Computed values

harmonic transition-state theory on RPBE//rev-vdW-DF2 predicts that the reaction Si(CH3)2(OC(CF3)(CHC(CF3)(O)))* → hfac* + Si(CH3)2* on Ru(0001) (hfac: hexafluoroacetylacetonate) has a log10(k_f/s⁻¹) at 200 °C of 9.5, a log10(k_f/s⁻¹) at 300 °C of 10.2, a log10(k_f/s⁻¹) at 400 °C of 10.7 and a log10 of the reverse rate constant in s⁻¹ at 300 °C, per site at unit coverages of 8.1.
harmonic transition-state theory on r2SCAN+rVV10//rev-vdW-DF2 gives the reaction Mo((CH3)3CN)2(CH3NCH2)(N(CH3)2)* → Mo((CH3)3CN)2(N(CH3)2)* + CH3NCH2* on Mo(321) (remark: the same calculation in rev-vdW-DF2 missed its lab check on barriers) a log10(k_f/s⁻¹) at 200 °C of 7.1, a log10(k_f/s⁻¹) at 300 °C of 8.1, a log10(k_f/s⁻¹) at 400 °C of 8.8 and a log10 of the reverse rate constant in s⁻¹ at 300 °C, per site at unit coverages of -6.2.
harmonic transition-state theory on RPBE//rev-vdW-DF2 predicts that the reaction Rh(C2H4)2(Cp)* → Rh(cyclo[CCHCHCHCH])(C2H4)2* + H* on Rh(111) precovered with 3.8 NH per nm² (1.57 nm² cell) (remark: may be too fast, as any rise to the separated fragments isn't counted; the reactant is unbound in this method, so this means little) has a log10(k_f/s⁻¹) at 200 °C of 8.2, a log10(k_f/s⁻¹) at 300 °C of 9.0 and a log10(k_f/s⁻¹) at 400 °C of 9.6.